First-principles data

At the DD-RSH-CAM level, a H interstitial defect in orthorhombic MoYB4 (Pbam) shows a transition level above valence band (+1/0) of 0.39 eV and a transition level below conduction band (+1/0) of 0.00 eV.

At the hybrid DFT (HSE06) level, a S-site vacancy in 2H-molybdenum disulfide (P6_3/mmc) (remark: The perfect crystal gains by a distortion that a defect or a carrier set off in another calculation, so it is probably unstable at 0 K, and these numbers are for the undistorted form) shows a zero phonon line (hole capture at charge -1) of 0.86 eV, a relaxation energy (hole capture at charge -1) of 0.08 eV, an emission peak if radiative (hole capture at charge -1) of 0.78 eV and an emission width at 300 K (hole capture at charge -1) of 0.15 eV.

According to DFT (r2SCAN), the (101) surface plane of scheelite-type calcium molybdate (CaO termination above O, from the bulk band edges) has an ionization energy of 6.4 eV.

At the hybrid DFT (HSE06) level, the P–Sb complex (P_Si–Sb_Si) in zinc-blende SiGe (alloy in an ordered configuration) (remark: shallow levels aren't counted) shows a highest stable charge of 2 e and a lowest stable charge of 1 e.